Compound & Space group & System & Theory & Remark & top zone-centre optical mode [cm-1] \\
\hline
V3SnN & Pm-3m & - & PET-OMAD-S (machine-learned potential) & without LO-TO splitting & 657 \\
ordered Ga₁.₅Al₀.₅NSb & #160 & - & r2SCAN meta-GGA & without LO-TO splitting & 690 \\
ordered Hf₀.₅Zr₀.₂₅Ti₀.₂₅SSe & #12 & - & rVV10 & without LO-TO splitting & 303 \\
ScFe₂In & #225 & - & GGA-PBEsol & without LO-TO splitting & 259 \\
NiAs-type titanium monosulfide & - & +1.5% [112̄0]/[11̄00] shear strain & GGA-PBEsol & without LO-TO splitting & 362 \\
KSmSe2 & R-3m & - & PET-OMat-S (machine-learned potential) & without LO-TO splitting & 168 \\
HfPd2 & P6/mmm & - & N12 & without LO-TO splitting & 219 \\
Ba2HFBr2 & P-4m2 & - & optB88-vdW & without LO-TO splitting & 830 \\